First-principles data

Task: estimate the PBEsol on HSE06 geometries result for Va_N-Be_B in boron nitride [No. 216] (charge -1, spin 1/2, about Cs symmetry, nucleus: B with 3 N at 1.54 to 1.62 Å, 2.67 Å from the atom with the most spin, mean of 2 alike).
Answer: isotropic component of the boron-11 hyperfine interaction 68.9 MHz, A_dip(¹¹B) (A∥ = A_iso + 2A_dip) 7.05 MHz, ¹¹B nuclear quadrupole coupling eQV_zz/h -0.52 MHz and Voronoi spin population of the atom 0.105 electrons